La5GaTi4O17 (Pnnm) was studied in r²SCAN, where its heat of formation equals -3.50 eV/atom.
Within r²SCAN+rVV10, the (011) surface of SOF2 (P21) (remark: may be polar) is found to have a γ_surf of 0.23 J/m².
NiGa4Al5 (P4/mmm, tetragonal) was studied in r²SCAN, where its heat of formation equals -0.04 eV/atom.
Within r²SCAN, Ag2CuPTeSe3 (Pmn21, orthorhombic) is found to have an atomic volume of 24.1 Å³ per atom.
Within r²SCAN, MgV2Co3Sb3 (Imm2) is found to have a bulk elastic modulus of 144 GPa.
Within r²SCAN+U, ZnMo2O4(100) (Fd-3m, cubic) is found to have a γ_surf of 1.51 J/m².
Within r²SCAN, Y2Ir3Al (R-3m, rhombohedral) is found to have a magnetic moment per atom of 0.00 μB/atom.
Within r²SCAN, the (110) surface of KMnTe2 (I-4m2) is found to have a γ_surf of 0.08 J/m².
Within r²SCAN, rock salt MgO (temperature: 300) is found to have a LTC in the direction of easiest heat flow at room temperature from the phonon Boltzmann equation at the r2SCAN level of 58.23 W/m-K, a r2SCAN-BTE orientationally averaged lattice thermal conductivity at room temperature in the isotopically pure limit of 66.47 W/m-K, a τ_4ph⁻¹/τ_tot⁻¹ for heat-carrying modes (r2SCAN-BTE, T = 300 K) of 10.3 %, a mean free path above which phonons carry half of the heat at room temperature (Boltzmann transport, r²SCAN) of 43.5 nm, a lattice thermal conductivity κ_a at room temperature from r2SCAN BTE calculations of 58.23 W/m-K and a BTE-calculated b-direction phonon thermal conductivity κ_ph at room temperature in r2SCAN of 58.23 W/m-K. Experiment gives it a thermal conductivity of 37.7 W/(m K) (cubic, 311 K).
Within r²SCANh, BeGa2O4 (I-42d, tetragonal) is found to have an atomic volume of 10.0 Å³ per atom.
Ca3WO6 (R-3, rhombohedral) was studied in r²SCAN+U, where its magnetic moment per atom equals 0.00 μB/atom.
Be2Ga4Sn2SiO14 (P1, triclinic) was studied in r²SCAN with the gap of HSE06, with independent particles, where its largest principal refractive index in the long-wavelength limit equals 1.88 and its WDD single-effective-oscillator energy E_o equals 11.4 eV.